DFT results

Calculations on gaseous IrCp(CO)(PMe3)⁺ (doublet, cation of: carbonyl(cyclopentadienyl)(trimethylphosphine)iridium) with ωB97X-D3(BJ) yield a Hirshfeld atomic charge of Ir of 0.12 e, a sum of Hirshfeld atomic charges over the C5H5 ligand of 0.31 e, a q_Hirshfeld(CO) of 0.07 e, a Hirshfeld charge on the trimethylphosphine ligand of 0.50 e, an Ir Hirshfeld spin population of 0.58 and a Hirshfeld spin population on the Cp ligand of 0.25.

Calculations on gaseous Ir(O2CH)2 (name: bis(formato)iridium) with ωB97X-D3(BJ) yield a Hirshfeld atomic charge of Ir of 0.29 e, a Hirshfeld charge on each formato ligand of -0.15 e, an Ir Hirshfeld spin population of 0.93 and a Hirshfeld spin population on each formato ligand of 0.04.

Calculations on gaseous IrCp(CO)(NCMe)⁻ (doublet, in loosely held pieces, anion of: (acetonitrile)(carbonyl)(cyclopentadienyl)iridium) with ωB97X-D3(BJ) yield a Hirshfeld atomic charge of Ir of -0.12 e and an Ir Hirshfeld spin population of 0.70.

Calculations on gaseous IrCl3(OH)⁺ (singlet, cation of: trichloro(hydroxo)iridium) with ωB97X-D3(BJ) yield a Hirshfeld atomic charge of Ir of 0.61 e, an algebraically smallest Hirshfeld charge of an individual chlorine atom of 0.04 e, a most positive stockholder (Hirshfeld) charge of any Cl atom of 0.13 e and a Hirshfeld partial charge of the OH fragment of 0.09 e.

With ωB97X-D3(BJ), we obtain for gaseous Ir(OAc)3⁻ (doublet, anion of: tris(acetato)iridium) a Hirshfeld atomic charge of Ir of 0.28 e, a least positive Hirshfeld charge on one acetato ligand of -0.47 e, a most positive Hirshfeld charge on one acetato ligand of -0.33 e, an Ir Hirshfeld spin population of 0.90, a lowest Hirshfeld spin population on one acetato ligand of 0.01 and a highest Hirshfeld spin population on one acetato ligand of 0.04.

With ωB97X-D3(BJ), we obtain for gaseous IrHF3⁻ (triplet, anion of: trifluorohydridoiridium) a Hirshfeld atomic charge of Ir of 0.13 e, a Hirshfeld atomic charge of H of -0.12 e, an algebraically smallest Hirshfeld charge of an individual fluorine atom of -0.44 e, a most positive stockholder (Hirshfeld) charge of any F atom of -0.28 e, an Ir Hirshfeld spin population of 1.62 and a H Hirshfeld spin population of 0.00.

Calculations on gaseous Ir(MeCp)(C2H4) (name: (ethylene)(methylcyclopentadienyl)iridium) with ωB97X-D3(BJ) yield a Hirshfeld atomic charge of Ir of 0.14 e, a total Hirshfeld charge of the CH₃C₅H₄ fragment of 0.06 e and a total Hirshfeld charge of the C2H4 fragment of -0.20 e.

Calculations on gaseous IrF⁻ (quartet, anion of: iridium monofluoride) with ωB97X-D3(BJ) yield a Hirshfeld atomic charge of Ir of -0.58 e, a Hirshfeld atomic charge of F of -0.42 e, an Ir Hirshfeld spin population of 2.82 and a F Hirshfeld spin population of 0.18.